cubic Y$_{2}$O$_{3}$, Cl at the O position, charge -1, spin 1, about C1 symmetry, nucleus: Y with 6 O at 2.23 to 2.36 Å, 5.45 Å from the atom with the most spin / PBEsol on HSE06 geometries (remark: hardly checked against measurements for such a metal; the orbital term is left out, and may be large; the isotropic part lacks core polarization) / isotropic ⁸⁹Y hyperfine coupling a -10.4 MHz / axial ⁸⁹Y hyperfine coupling b (A∥ = a + 2b) -1.26 MHz